First-principles data

DFT (PBEsol) gives Li5MnPt6 [Immm] (spins alternating (110) planes) a total magnetic moment per atom of 0.00 μ_B/atom.
hybrid DFT (HSE06) gives Fe2Pd3Ni3 [Pmmm] (remark: doubtful: it relaxed to a cell whose proportions differ from the given one's by over 8%) a total magnetic moment per atom of 1.31 μ_B/atom.
DFT-LDA predicts that trigonal TiReS4 [P-3m1, #164] has a total magnetic moment per atom of 0.00 μ_B/atom.
DFT-LDA predicts that tetragonal RuNi2Ga [P4/mmm, #123] (remark: doubtful) has a total magnetic moment per atom of 0.00 μ_B/atom.
DFT (r2SCAN) predicts that trigonal RbCuGaF6 [P312, #149] has a total magnetic moment per atom of 0.11 μ_B/atom.
DFT (PBEsol) predicts that FePd3 [P4/mmm] has a total magnetic moment per atom of 0.00 μ_B/atom. Experiment gives FePd3 (Cu3Au type, Pm-3m) a saturation moment per atom of 1 μB (approximate value).
PBEsol+SOC predicts that Ti2MnFeIr2Al2 [P-4m2] has a total magnetic moment per atom of 0.11 μ_B/atom.
hybrid DFT (HSE06) gives tetragonal GdSnO [P4/nmm, #129] a total magnetic moment per atom of 2.34 μ_B/atom.